First-principles data

- a-InZnO (In:Zn = 5:1), interstitial H (charge -1; with two electrons trapped on metals): r2SCAN (remark: not checked against measurements; a learned potential made the glass; with the core hole its sign may differ; most sites may ionize in a larger cell; some sites aren't minima in HSE06; most sites include a lasting rearrangement of the glass; most sites are probably less stable than at charge +1) scatter (1σ) of the initial-state O 1s binding-energy shift (among 29 sites, each averaged over the O other than a hydroxyl's within 4 Å of the defect, relative to the same atoms without it) 0.09 eV
- amorphous In-Ga-Zn-O (In:Ga:Zn = 1:4:1), O vacancy holding one H (charge +1): r2SCAN (remark: not checked against measurements; a learned potential made the glass; with the core hole its sign may differ; some sites include a lasting rearrangement of the glass) scatter (1σ) of the initial-state O 1s binding-energy shift (among 24 sites, each averaged over the O within 4 Å of the defect, relative to the same atoms without it) 0.13 eV